First-principles data

Formula	Symmetry	Case	Method	Remark	Energy of substitution [eV]
Cu2Cr3SbS8	R-3m	Ag incorporated on the Cu sublattice, 1/4 substitution	PBEsol	-	0.5
A15 V3Sb	Pm-3n	As incorporated on the Sb sublattice, 1/8 substitution	r²SCAN+D3(BJ)+SOC	-	-0.8
BaAu2GeTe4	I222	Al incorporated on the Ge sublattice, 1/4 substitution	PBEsol	-	-1.0
WAlO4	Cmmm	Sc incorporated on the W sublattice, 1/4 substitution	PBEsol	-	-3.1
wolframite-type InNbO4	-	Ge incorporated on the Nb sublattice, 1/4 substitution	HSE06	doubtful: it includes the strain energy of another functional's geometry	7.0
B2 IrAl	Pm-3m	Sb substituting for Al, 1 in 16	MACE-MPA-0 (machine-learned potential)	-	3.5
Sc4PtCu2Ga	R-3m	W incorporated on the Sc sublattice (14-fold site), 1/16 substitution	PET-OMAD-S (machine-learned potential)	-	2.8
CuAl2-type FeGe2	-	Ta incorporated on the Ge sublattice, 1/16 substitution	PBEsol	-	0.1
LaZnC	C2/m	Ga incorporated on the Zn sublattice, 1/8 substitution	vdW-DF-C09	doubtful: it includes the strain energy of another functional's geometry	-0.8
SnPt3S5Te3	P1	P incorporated on the Te sublattice (site 3 of 3), 1/6 substitution	mBEEF	doubtful: it includes the strain energy of another functional's geometry	0.8
Sr2Zn5Ge3	Cmm2	Al incorporated on the Zn sublattice (next to 1 Ge and 4 Zn), 1/15 substitution	PBEsol	doubtful	0.0
A15 Cr3Si	-	Ag incorporated on the Si sublattice, 1/8 substitution	PET-OMat-S (machine-learned potential)	-	4.0
MgNiAu6	P4/mmm	Cu substituting for Ni, 1 in 4	PBEsol	-	-0.4
LiB6C	Amm2	Mg substituting for Li, 1 in 8	PBEsol	-	1.6
ordered Mg0.5Cd0.5S0.25Te0.75	Pm	Cl incorporated on the S sublattice, 1/4 substitution	PBEsol	-	0.8
Hf2FePdCu2Al2	Pmm2	Au incorporated on the Pd sublattice, 1/4 substitution	BEEF-vdW	doubtful: it includes the strain energy of another functional's geometry	0.6
Mg2Rh3In	P4/mmm	Al incorporated on the In sublattice, 1/4 substitution	r2SCAN	-	-1.1
Mg2MoPd9	P4/mmm	Cd substituting for Mg, 1 in 8	HSE06	-	0.8
La2AuAl7	P4mm	Ga incorporated on the Al sublattice (site 2 of 5), 1/28 substitution	HSE06	-	-0.3
CuAu-ordered CuInS2	-	Ge incorporated on the Cu sublattice, 1/8 substitution	r²SCAN+SOC	doubtful: it includes the strain energy of another functional's geometry	2.7
ordered Hf0.5Ti0.5As0.5P0.5	P-3m1	Ge incorporated on the As sublattice, 1/8 substitution	r2SCAN	-	1.2
SrY2S3	P-3m1	P incorporated on the S sublattice (next to 6 Y), 1/12 substitution	PBEsol	-	0.6
Na2CdSnCl6	R3	S incorporated on the Cl sublattice (site 1 of 2), 1/24 substitution	HSE06	-	2.2
reidite (ZrSiO4)	-	C incorporated on the O sublattice, 1/16 substitution	LDA	doubtful: it includes the strain energy of another functional's geometry	9.5